First-principles data

At the r2SCAN+rVV10 level, LaSeF [P63/mmc] shows a shortest La–F bond length of 2.50 Å and a shortest La–Se bond length of 2.98 Å.
At the r2SCAN level, Fe4 Mn8 Y1 [Cm, No. 8] shows a nearest-neighbour spacing d(Fe–Fe) of 2.36 Å, a shortest Mn–Fe bond length of 2.45 Å, a nearest-neighbour spacing d(Mn–Mn) of 2.50 Å and a shortest Y–Mn bond length of 3.00 Å.
At the r2SCAN level, Ca1 Ni14 Y3 [R3m, No. 160] shows a nearest-neighbour spacing d(Ni–Ni) of 2.40 Å, a shortest Ca–Ni bond length of 2.81 Å and a shortest Y–Ni bond length of 2.83 Å.
According to r2SCAN, In7 Sr11 [Fm-3m, No. 225] has a nearest-neighbour spacing d(In–In) of 3.02 Å, a shortest Sr–In bond length of 3.43 Å and a nearest-neighbour spacing d(Sr–Sr) of 4.00 Å.
According to r2SCAN+rVV10, Ge1 I4 K1 Rb1 [I4mm, No. 107] has a shortest Ge–I bond length of 2.89 Å, a shortest K–I bond length of 3.49 Å and a shortest Rb–I bond length of 3.55 Å.
According to r2SCAN+U+rVV10, F5 H1 Mn1 [C2/c, No. 15] has a shortest H–F bond length of 1.14 Å and a shortest Mn–F bond length of 1.75 Å.
According to r2SCAN, CaGa2P2 [R-3m] has a shortest Ga–P bond length of 2.43 Å and a shortest Ca–P bond length of 2.92 Å.
At the r2SCAN level, Mg6AuIn3 [P21/m] shows a shortest Mg–Au bond length of 2.77 Å, a nearest-neighbour spacing d(Mg–Mg) of 2.99 Å and a shortest Mg–In bond length of 3.05 Å.
According to r2SCAN, Sr3Mg2Cu2As4 [P-3m1] has a shortest Cu–As bond length of 2.49 Å, a shortest Mg–As bond length of 2.63 Å and a shortest Sr–As bond length of 3.18 Å.
At the r2SCAN+rVV10 level, C13H15BrF4N2 [Cc, No. 9] shows a shortest C–H bond length of 1.08 Å, a shortest C–F bond length of 1.34 Å, a nearest-neighbour spacing d(C–C) of 1.38 Å, a shortest C–N bond length of 1.46 Å and a shortest H–Br bond length of 2.57 Å.
At the r2SCAN level, ordered Ba0.1875Ca0.8125 [Amm2, No. 38] shows a nearest-neighbour spacing d(Ca–Ca) of 3.87 Å and a shortest Ba–Ca bond length of 3.99 Å.
At the r2SCAN+rVV10 level, Cd1 Ge1 K2 Se4 [I-4, No. 82] shows a shortest Ge–Se bond length of 2.36 Å, a shortest Cd–Se bond length of 2.64 Å and a shortest K–Se bond length of 3.15 Å.
At the r2SCAN+rVV10 level, C21H18O7 [P1, No. 1] shows a shortest H–O bond length of 1.07 Å, a shortest C–H bond length of 1.08 Å, a shortest C–O bond length of 1.21 Å and a nearest-neighbour spacing d(C–C) of 1.36 Å.
According to r2SCAN+rVV10, Ru(CO)6(BF4)2 [I4/m] has a shortest C–O bond length of 1.12 Å, a shortest B–F bond length of 1.40 Å and a shortest Ru–C bond length of 2.00 Å.
At the r2SCAN level, Ni8 Pt2 Ru1 [P-1, No. 2] shows a nearest-neighbour spacing d(Ni–Ni) of 2.47 Å, a shortest Ni–Pt bond length of 2.54 Å and a shortest Ni–Ru bond length of 2.54 Å.
According to r2SCAN+rVV10, Al1 Ba2 S5 Zr1 [Cmc2_1, No. 36] has a shortest Al–S bond length of 2.19 Å, a shortest Zr–S bond length of 2.48 Å and a shortest Ba–S bond length of 3.10 Å.
At the r2SCAN+rVV10 level, C18H28CoF6O6 [P-1] shows a shortest H–O bond length of 0.98 Å, a shortest H–C bond length of 1.08 Å, a shortest C–O bond length of 1.26 Å, a shortest C–F bond length of 1.34 Å, a nearest-neighbour spacing d(C–C) of 1.38 Å and a shortest Co–O bond length of 2.01 Å.
At the r2SCAN level, Ga2 In1 Pd1 [Cmcm, No. 63] shows a shortest Pd–In bond length of 2.63 Å and a shortest Pd–Ga bond length of 2.66 Å.
At the r2SCAN level, Au2 Co1 Hf8 [C2/m, No. 12] shows a shortest Hf–Au bond length of 2.75 Å and a shortest Hf–Co bond length of 2.75 Å.
At the r2SCAN level, Cu1 Ga1 Ni1 Zn1 [P4mm, No. 99] shows a shortest Ni–Ga bond length of 2.45 Å, a shortest Ni–Zn bond length of 2.51 Å and a shortest Cu–Zn bond length of 2.54 Å.
At the r2SCAN level, Ga1 Sc4 Te3 [P2/c, No. 13] shows a shortest Sc–Ga bond length of 2.68 Å and a shortest Sc–Te bond length of 2.90 Å.
According to r2SCAN, Ba1 Ca2 In4 Mg1 [R-3m, No. 166] has a shortest Mg–In bond length of 3.05 Å, a shortest Ca–In bond length of 3.07 Å and a shortest Ba–In bond length of 3.74 Å.
At the r2SCAN+rVV10 level, Cs1 S3 [P-1, No. 2] shows a nearest-neighbour spacing d(S–S) of 2.03 Å and a shortest Cs–S bond length of 3.43 Å.
At the r2SCAN level, Hf2 Nb1 Ni1 [P4/mmm, No. 123] shows a shortest Hf–Ni bond length of 2.76 Å and a shortest Hf–Nb bond length of 2.98 Å.